Crystal & Symmetry & Case & Functional & Remark & Result \\
\hline
HgBeS$_2$ & No. 122 & H at an interstitial site, Δμ at the growth limit of lowest defect ΔH$_f$ & r2SCAN with HSE06 band edges & - & defect formation energy ΔH$_D$,q (q = +1, E$_F$ = E$_V$) 0.01 eV; defect formation energy ΔH$_D$,q (q = -1, E$_F$ = E$_V$) 4.46 eV \\
SrW$_x$Cr$_{1-x}$O$_4$ (x = 0.5) & No. 88 & random solid solution & HSE06 & - & calculated bandgap energy 4.1 eV \\
Cu3SbS4 & Pmn21 & (100) surface, ending in CuSbS2 over Cu2S2 and, on the other side, ending in Cu2S2 over CuSbS2 & r2SCAN & - & surface energy γ̄ (mean of top and bottom surfaces) 0.30 J m⁻²; isotropic part of the mean tensile surface stress 0.4 N/m \\
Zr5TaN6 & C2/m & (001) surface, ending in half a plane of Zr over 3 N & r2SCAN & - & mean in-plane tensile surface stress 0.0 N/m \\
AuSb$_2$S$_2$ & No. 11 & - & r2SCAN+rVV10 & - & Fermi-level density of states g(E$_F$) in the presence of SOC 0.18 per eV per atom \\
Cd$_2$SnSiAs$_4$ & No. 82 & C-for-As substitution & HSE06 & - & (0/-) acceptor level above the valence band 0.02 eV; (0/-) acceptor level below the conduction band 0.90 eV \\
monoclinic hafnium(IV) oxide & - & N at an interstitial site & r2SCAN with HSE06 band edges & further charges may be stable & no. of unpaired e⁻ (charge +3) 0.00; no. of unpaired e⁻ (charge +2) 1; no. of unpaired e⁻ (charge +1) 0.00; no. of unpaired e⁻ (charge 0) 1; no. of unpaired e⁻ (charge -1) 0.00; no. of unpaired e⁻ (charge -3) 0.00 \\
CsCdP$_3$O$_9$ & No. 62 & In-for-Cd substitution & DD-RSH-CAM & - & (+/-) transition level above the valence band 7.31 eV; (+/-) transition level below the conduction band 2.25 eV \\
NbNi$_4$Rh & No. 216 & (110)-oriented surface, terminated by NbNi$_2$Rh over 2 Ni & r2SCAN & - & E$_{vac}$ − E$_F$ 4.5 eV \\
ScCoC$_2$ & No. 129 & (001)-oriented surface, terminated by ScC over C & r2SCAN & - & E$_{vac}$ − E$_F$ 3.5 eV \\
tetragonal rutile tin(IV) oxide & - & Sb-for-Sn substitution adjacent to an O monovacancy & r2SCAN & - & metastable (3+/2+) triple donor level above the valence band 0.69 eV; metastable (2+/+) double donor level above the valence band 0.68 eV \\
Co(BF$_4$)F & No. 15 & (001)-oriented surface, terminated by half a layer of Co over F, from the bulk band edges & HSE06 & - & valence band maximum below the vacuum level 8.6 eV \\
IrIn$_3$ & No. 136 & (111)-oriented surface, terminated by half a layer of In over In & r2SCAN & - & E$_{vac}$ − E$_F$ 4.1 eV \\
RbNa$_7$Co$_2$O$_6$ & No. 12 & (001)-oriented surface, terminated by half a layer of Rb over NaO, from the bulk band edges & r2SCAN+U & - & valence band maximum below the vacuum level 2.3 eV \\
benitoite-type BaSi$_4$O$_9$ & - & H at an interstitial site & HSE06 & - & (+/-) transition level above the valence band 4.17 eV; (+/-) transition level below the conduction band 2.02 eV \\
cubic antiperovskite manganese copper nitride & - & isolated Co solute atom & r2SCAN & it replaces Cu & enthalpy of solution at saturation 0.55 eV; change in volume on solute incorporation -2.1 Å³ per solute atom; μ$_{solute}$ 2.0 μ_B \\